yttrium copper silicide (Y2CuSi3) in Fmmm, (111)-oriented surface; RPBE (remark: on (111), next to Si and Y, at a higher saddle than the lowest, with the bond at 1.50 Å); transition-state energy for splitting N2 in RPBE: 1.419 eV
Hf3SiN2(10-10) in P63/mmc; RPBE (remark: on (10−10), next to Hf, N and Si, at a higher saddle than the lowest, with the bond at 2.41 Å); transition-state energy for splitting N2 in RPBE: 1.171 eV
intermetallic Mn24Ni5(001) in C2; RPBE (remark: on (001), next to Mn, at a higher saddle than the lowest, with the bond at 1.17 Å); transition-state energy for splitting N2 in RPBE: 0.314 eV
alpha-moly disilicide(110) in I4/mmm; RPBE (remark: on (110), next to Mo and Si, at a higher saddle than the lowest, with the bond at 1.94 Å); transition-state energy for splitting N2 in RPBE: 1.081 eV
HfMn3 in P3m1, (10-10) surface; RPBE (remark: on the Hf2Mn side of (10−10), next to Hf and Mn, at a higher saddle than the lowest, with the bond at 1.23 Å); transition-state energy for splitting N2 in RPBE: -0.249 eV
La5CS4 in I4/m, (001) surface; RPBE (remark: on (001), next to La, at a higher saddle than the lowest, with the bond at 1.20 Å); transition-state energy for splitting N2 in RPBE: 0.257 eV
MnFeB3 in Cmcm, (131) surface; RPBE (remark: on (131), next to B, Fe and Mn, at a higher saddle than the lowest, with the bond at 1.32 Å); transition-state energy for splitting N2 in RPBE: 2.61 eV
intermetallic Ca3Ag2Al7(10-11) in R-3m; RPBE (remark: on (10−11), next to Al and Ca, at a higher saddle than the lowest, with the bond at 2.00 Å); transition-state energy for splitting N2 in RPBE: 0.742 eV